Simulation summary

GeNiTi(010) [Pnma], 5.6 Å film by r2SCAN -> work function 4.62 eV
C4Si3Ta [Cm], neutral carbon-site vacancy (site 3 of 4), 24-atom cell by PBEsol -> N(E) within ~0.4 eV of E_F 0.276 states/eV per atom
Ca2GeSn(010) [Amm2], 4.7 Å film by PBE -> average nearest-neighbor distance ⟨d_NN⟩ 2.834 Å, film thickness measured between the outermost atomic centers 2.972 Å, minimum distance between any two atoms 2.728 Å
InN(11-20), 9.0 Å film by SevenNet-l3i5+D3(BJ) (machine-learned potential) -> specific surface energy 1.51 J m-2
Al2As2GaP [P3m1] by HSE06 -> theoretical max. energy gap near E_F 1.963 eV, theoretical gap between the highest occupied and lowest unoccupied levels 1.963 eV
Cd3O5Zn2 [R-3m], neutral oxygen-site vacancy (site 2 of 3), 30-atom cell, from the pure elements by MACE-MPA-0 (machine-learned potential) -> ΔE_f 3.56 eV
Ga2SeS [P63mc], sheet, 4 layers by PBE+D3(BJ) (remark: doubtful) -> electron affinity 3.74 eV
GaIn2N3 [P3m1] by PBE -> theoretical energy band gap 0.00 eV
SiC [P63/mmc], (11-20) surface, 5.7 Å film by PBEsol -> average nearest-neighbor distance ⟨d_NN⟩ 1.868 Å, film thickness measured between the outermost atomic centers 5.479 Å, minimum distance between any two atoms 1.868 Å
Br2K2ORb2 [Imm2] by SevenNet-0 (machine-learned potential) -> formation energy per atom -1.52 eV/atom
β-I2Pt(010), 12.8 Å film by PBEsol -> electron affinity 5.05 eV
Cu3Se2(100) [P-42_1m], 12.8 Å film by optB88-vdW -> N(E) within ~0.2 eV of E_F 0.716 states/eV per atom
MoSi2-type Ti2Zn [I4/mmm] by LDA -> N(E) within ~0.2 eV of E_F 1.029 states/eV per atom, mean carrier speed at the Fermi energy 2.667 10⁵ m/s
WMoTe4 [Cm], sheet, 3 layers by vdW-DF2 -> theoretical minimum direct band gap 0.947 eV
Hg2Zn3SeTe4 [Imm2] by PBE+D3 -> theoretical minimum direct band gap 0.461 eV
SSe3Yb4 [Pm-3m] by r2SCAN -> Hill shear modulus 46.07 GPa, VRH Young's modulus 109.3 GPa, highest Gamma-point phonon wavenumber of the calculated cell 205.6 cm⁻¹, mixing energy relative to YbSe and YbS in the Fm-3m structure 15.54 meV atom⁻¹, isotropic Poisson ratio (VRH) 0.187, aggregate compressional wave velocity V_P 3.785 km/s
CsCl-type RbBr [Pm-3m], (110) surface, 8.6 Å film by PBE0@PBE -> theoretical minimum direct band gap 5.505 eV [observed: bulk RbBr (NaCl structure, Fm-3m): band gap 7.2 eV]
Al4GaSb5(11-20) [R3m], 8.7 Å film by BLYP+D3 -> theoretical minimum direct band gap 1.322 eV [observed: Al0.8Ga0.2Sb (alloy, F-43m): band gap 1.49 eV (300 K, cast ingot, p-type 8.6e17 to 2.8e18 cm-3, optical)]
GeO12S4Si [P-1] by r2SCAN -> conduction-band effective mass 0.94 m_e
AsLaRh [I4_1md], silicon replacing arsenic, 10% Si by r2SCAN -> lattice parameter along the a axis 4.212 Å, c lattice constant 14.88 Å, mean dopant-site bond length (CN = 3) 2.317 Å, volume change per atom -0.084 %
MoSe2Te2W, isolated sheet by PBEsol -> formation energy per atom -0.39 eV/atom
GePd2Si(100) [Pmn2_1], 3.5 Å film by PBEsol -> N(E) within ~0.2 eV of E_F 0.439 states/eV per atom
CoLiSc2 [Fm-3m], neutral lithium on the scandium site, 32-atom cell by r2SCAN -> N(E) within ~0.4 eV of E_F 0.662 states/eV per atom
CGe3 [P6_3mc] by PBEsol -> lattice parameter along the a axis 3.595 Å, c lattice constant 12.23 Å